Simulation summary

diamond-cubic germanium (Fd-3m, no. 227), substitutional Ta | DD-RSH-CAM | minimum Ta–Ge interatomic distance in charge state 0 2.51 Å | Δr(Ta) from the lattice site, q = 0 0.19 Å